The (001) surface of CoCu (P2/m) (6.1 Å film) was studied in MACE-MPA-0 (machine-learned potential), where its γ$_{surf}$ equals 1.62 J/m^2.

Experiment gives SiO2 (amorphous) a mean surface energy of 0.26 J/m² (296 K, total surface energy, anhydrous, heat of solution). A (100)-oriented surface of low cristobalite (SiO$_{2}$) (7.6 Å thick) was studied in DFT-LDA, where its γ$_{surf}$ equals 0.81 J/m^2.

A (11$\bar{2}$0)-oriented surface of CaKCO$_{3}$F (P$\bar{6}$m2) (5.2 Å thick) was studied in r2SCAN+D3(BJ)-ATM, where its γ$_{surf}$ equals 0.60 J/m^2.

The (10-10) surface of TiCoSi (P-62m) (5.2 Å film) was studied in MACE-MPA-0 (machine-learned potential), where its γ$_{surf}$ equals 2.65 J/m^2.

A (010)-oriented surface of intermetallic WMo (Cmmm) (6.7 Å thick) was studied in MACE-MPA-0 (machine-learned potential), where its γ$_{surf}$ equals 3.05 J/m^2.

A (11$\bar{2}$0)-oriented surface of BP (R$\bar{3}$m) (4.8 Å thick) was studied in DFT (PBEsol) (remark: doubtful: it includes the strain energy of another functional's geometry), where its γ$_{surf}$ equals 2.19 J/m^2.

A (010)-oriented surface of scandium aluminum nitride (Sc$_{3}$AlN$_{4}$) (C2/m) (6.2 Å thick) was studied in DFT (PBEsol), where its γ$_{surf}$ equals 2.63 J/m^2.

Within DFT (PBEsol), a (100)-oriented surface of intermetallic Pd$_{3}$Ag (I4/mmm) (3.9 Å thick) is found to have a γ$_{surf}$ of 1.69 J/m^2.

Within PET-MAD-S 1.6 (machine-learned potential), a (10$\bar{1}$0)-oriented surface of intermetallic NbRu$_{3}$Al$_{2}$ (P$\bar{3}$m1) (7.5 Å thick) is found to have a γ$_{surf}$ of 2.93 J/m^2.

Within DFT (r2SCAN), the (11-20) surface of InGaNAs (R3m) (7.6 Å film) is found to have a γ$_{surf}$ of 0.68 J/m^2.

Within vdW-DF-C09, a (110)-oriented surface of intermetallic RbAu (Pm$\bar{3}$m) (11.9 Å thick) is found to have a γ$_{surf}$ of 0.40 J/m^2.

A (010)-oriented surface of intermetallic TaNbBi$_{2}$ (Imm2) (3.9 Å thick) was studied in DFT-LDA (remark: doubtful: it includes the strain energy of another functional's geometry), where its γ$_{surf}$ equals 1.13 J/m^2.

The (11-20) surface of HfSiC2 (P3m1) (5.0 Å film) was studied in PET-OMAD-S+D3(BJ) (machine-learned potential), where its γ$_{surf}$ equals 2.21 J/m^2.

The (001) surface of KMnS2 (C2/c) (4.9 Å film) was studied in revPBE (remark: doubtful: it includes the strain energy of another functional's geometry), where its γ$_{surf}$ equals 0.16 J/m^2.

Within DFT (PBE), a (001)-oriented surface of FeSi-type CoSi (8.8 Å thick) (remark: doubtful: it includes the strain energy of another functional's geometry) is found to have a γ$_{surf}$ of 1.90 J/m^2.

A (11$\bar{2}$0)-oriented surface of AlGaNP (R3m) (6.9 Å thick) was studied in DFT-LDA (remark: doubtful: it includes the strain energy of another functional's geometry), where its γ$_{surf}$ equals 0.70 J/m^2.

A (11$\bar{2}$0)-oriented surface of gallium nitride (GaN) (R$\bar{3}$m) (9.4 Å thick) was studied in PET-OMat-S (machine-learned potential), where its γ$_{surf}$ equals 1.44 J/m^2.

Within DFT (r2SCAN), the (001) surface of PdSn4 (Ccce) (9.8 Å film) (remark: doubtful: it includes the strain energy of another functional's geometry) is found to have a γ$_{surf}$ of 0.66 J/m^2.

The (100) surface of W2CoB2 (Immm) (6.3 Å film) was studied in PET-OMat-S (machine-learned potential), where its γ$_{surf}$ equals 3.95 J/m^2.

Experiment gives ZrO2 (amorphous) a mean surface energy of 0.5 J/m² (surface in air, drop solution calorimetry). Within DFT-LDA, a (100)-oriented surface of rutile-type ZrO$_{2}$ (9.7 Å thick) (remark: doubtful: it includes the strain energy of another functional's geometry) is found to have a γ$_{surf}$ of 1.44 J/m^2.

A (11$\bar{2}$0)-oriented surface of cadmium mercury zinc telluride (Cd$_{2}$Hg$_{2}$ZnTe$_{5}$) (R3m) (6.9 Å thick) was studied in DFT-LDA (remark: doubtful: it includes the strain energy of another functional's geometry), where its γ$_{surf}$ equals 0.31 J/m^2.

A (110)-oriented surface of zinc-blende AlSb (19.8 Å thick) was studied in DFT-LDA (remark: doubtful: it includes the strain energy of another functional's geometry), where its γ$_{surf}$ equals 0.70 J/m^2.

A (010)-oriented surface of barium tin sulfide (BaSnS$_{2}$) (P2$_{1}$/c) (18.0 Å thick) was studied in PET-OMAD-S+D3(BJ) (machine-learned potential), where its γ$_{surf}$ equals 0.44 J/m^2.

A (11$\bar{2}$0)-oriented surface of GaAl$_{2}$P$_{2}$As (P3m1) (7.9 Å thick) was studied in DFT (PBEsol) (remark: doubtful: it includes the strain energy of another functional's geometry), where its γ$_{surf}$ equals 0.86 J/m^2.

Measurements on Sn (I41/amd) find a mean surface energy of 0.685 J/m² (at the melting point). A (110)-oriented surface of β-Sn (8.4 Å thick) was studied in DFT-LDA (remark: doubtful: it includes the strain energy of another functional's geometry), where its γ$_{surf}$ equals 0.75 J/m^2.

A (0001)-oriented surface of Si$_{3}$As$_{3}$N (P6$_{3}$/m) (7.7 Å thick) was studied in DFT (PBEsol), where its γ$_{surf}$ equals 0.42 J/m^2.

Within DFT (PBEsol), a (001)-oriented surface of sanmartinite (WZnO$_{4}$) (9.9 Å thick) is found to have a γ$_{surf}$ of 1.08 J/m^2.

The (100) surface of RuNiSi4 (C2/m) (12.4 Å film) was studied in DFT (PBE) (remark: doubtful: it includes the strain energy of another functional's geometry), where its γ$_{surf}$ equals 1.16 J/m^2.

In experiments on Fe (Im-3m), the mean surface energy is 2.1 J/m² (generally measured just below the melting point). Within DFT (r2SCAN), a (111)-oriented surface of Fe (Fm$\bar{3}$m) (21.6 Å thick) (remark: doubtful) is found to have a γ$_{surf}$ of 3.06 J/m^2.

Within DFT (PBEsol), a (11$\bar{2}$0)-oriented surface of tungsten chromium phosphide (WCr$_{2}$P$_{3}$) (P$\bar{6}$m2) (6.2 Å thick) (remark: doubtful) is found to have a γ$_{surf}$ of 2.69 J/m^2.

A (11$\bar{2}$0)-oriented surface of indium aluminum arsenide (In$_{3}$Al$_{2}$As$_{5}$) (R3m) (4.2 Å thick) was studied in DFT-LDA (remark: doubtful: it includes the strain energy of another functional's geometry), where its γ$_{surf}$ equals 0.59 J/m^2.

Within MACE-MPA-0 (machine-learned potential), a (110)-oriented surface of scandium aluminum nitride (Sc$_{2}$AlN$_{3}$) (I4/mmm) (8.8 Å thick) is found to have a γ$_{surf}$ of 1.00 J/m^2.